HSE06 on r2SCAN geometries run on non-crystalline In–Ga–Zn oxide with [In]:[Ga]:[Zn] = 5:1:6, H atom (neighbours Zn at 1.78 Å (which has 4 O), Zn at 1.91 Å (4 O), In at 2.09 Å (5 O), Zn at 2.15 Å (5 O); nearest O at 2.14 and 2.27 Å) with the most spin in its sphere at interstitial H (charge 0; as H on metal; nearest metals Zn at 1.8 Å, Zn at 1.9 Å, In at 2.1 Å, Zn at 2.1 Å and In at 3.2 Å) (remark: a learned potential made the glass; the structure isn't a minimum in HSE06; this form is never the stable one in HSE06) finished: site-projected s spin magnetisation (PAW sphere) = 0.202 electrons
LAK on r2SCAN geometries run on InGaZnO4 in the amorphous phase, In atom (neighbours O at 2.05, 2.07, 2.16 and 2.18 Å; nearest metal Ga at 3.03 Å; 2.17 Å from the defect) at an O vacancy (charge +1; the missing O was bonded to 1 In, 1 Ga and 1 Zn; nearest metals Ga at 1.7 Å, Zn at 2.1 Å, In at 2.2 Å, Zn at 2.8 Å and Zn at 3.0 Å) (remark: a learned potential made the glass; this form is never the stable one in HSE06) finished: site-projected s spin magnetisation (PAW sphere) = 0.009 electrons, p-orbital spin population in the atom's PAW sphere = 0.014 electrons, d-orbital spin population in the atom's PAW sphere = 0.008 electrons
HSE06 on r2SCAN geometries run on non-crystalline In–Ga–Zn oxide with [In]:[Ga]:[Zn] = 1:1:4, Ga atom (neighbours O at 1.82, 1.86 and 1.90 Å; nearest metal In at 3.02 Å; 1.74 Å from the defect) with the most spin in its sphere at an O vacancy (charge +1; the missing O was bonded to 1 In, 1 Ga and 1 Zn; nearest metals Ga at 1.7 Å, In at 2.1 Å, Zn at 2.4 Å, In at 3.5 Å and In at 3.5 Å) (remark: a learned potential made the glass; it may ionize in a larger cell; this form is never the stable one in HSE06) finished: site-projected s spin magnetisation (PAW sphere) = 0.089 electrons, p-orbital spin population in the atom's PAW sphere = 0.083 electrons, d-orbital spin population in the atom's PAW sphere = 0.016 electrons
DFT-r2SCAN run on amorphous In-Ga oxide (In:Ga = 1:5), H atom (neighbours Ga at 1.57 Å (which has 3 O), Ga at 1.76 Å (4 O); nearest O at 2.29 and 2.52 Å) at an O vacancy holding one H (charge 0; as H on metal; the missing O was bonded to 3 Ga; nearest metals Ga at 1.7 Å, Ga at 1.8 Å, Ga at 2.2 Å, Ga at 3.4 Å and Ga at 3.5 Å) (remark: a learned potential made the glass; it may ionize in a larger cell; this form is never the stable one in HSE06) finished: site-projected s spin magnetisation (PAW sphere) = 0.004 electrons
HSE06 on r2SCAN geometries run on amorphous Ga-Zn-O with Ga:Zn = 1:1, O atom (neighbours Ga at 1.87 Å (which has 4 O), Ga at 1.89 Å (3 O), Zn at 1.94 Å (4 O); 3.09 Å from the defect) at an O vacancy (charge +1; the missing O was bonded to 2 Ga and 1 Zn; nearest metals Ga at 1.8 Å, Zn at 2.5 Å, Ga at 2.7 Å, Zn at 3.6 Å and Ga at 3.7 Å) (remark: a learned potential made the glass; this form is never the stable one in HSE06) finished: site-projected s spin magnetisation (PAW sphere) = 0.009 electrons, p-orbital spin population in the atom's PAW sphere = 0.043 electrons
DFT-r2SCAN run on non-crystalline In–Ga–Zn oxide with [In]:[Ga]:[Zn] = 1:3:6, Zn atom (neighbours O at 1.91, 1.92, 2.06 and 2.29 Å; nearest metal Ga at 2.95 Å; 4.7 Å from the defect) at an O vacancy (charge +1; the missing O was bonded to 1 Ga and 3 Zn; nearest metals Ga at 1.8 Å, Zn at 1.9 Å, Zn at 2.3 Å, Zn at 2.7 Å and Zn at 3.0 Å) (remark: a learned potential made the glass; this form is never the stable one in HSE06) finished: site-projected s spin magnetisation (PAW sphere) = 0.003 electrons, p-orbital spin population in the atom's PAW sphere = 0.002 electrons, d-orbital spin population in the atom's PAW sphere = 0.001 electrons
HSE06 on r2SCAN geometries run on non-crystalline In–Ga–Zn oxide with [In]:[Ga]:[Zn] = 3:2:1, O atom (neighbours In at 2.07 Å (which has 4 O), In at 2.11 Å (4 O), In at 2.29 Å (6 O); 3.65 Å from the defect) at an O vacancy (charge +1; the missing O was bonded to 1 In, 2 Ga and 1 Zn; nearest metals In at 2.0 Å, Ga at 2.0 Å, Zn at 2.5 Å, Ga at 2.5 Å and Ga at 3.5 Å) (remark: a learned potential made the glass; this form is never the stable one in HSE06) finished: site-projected s spin magnetisation (PAW sphere) = 0.004 electrons, p-orbital spin population in the atom's PAW sphere = 0.077 electrons
LAK on r2SCAN geometries run on non-crystalline In–Ga–Zn oxide with [In]:[Ga]:[Zn] = 1:1:2, In atom (neighbours O at 2.10, 2.12, 2.14, 2.20, 2.23 and 2.27 Å; nearest metal In at 3.07 Å; 4.95 Å from the defect) at an O vacancy (charge +1; the missing O was bonded to 1 Ga and 3 Zn; nearest metals Ga at 1.6 Å, Zn at 2.0 Å, Zn at 2.1 Å, Zn at 2.3 Å and Zn at 3.3 Å) (remark: a learned potential made the glass; this form is never the stable one in HSE06) finished: site-projected s spin magnetisation (PAW sphere) = 0.002 electrons, p-orbital spin population in the atom's PAW sphere = 0.001 electrons, d-orbital spin population in the atom's PAW sphere = 0.001 electrons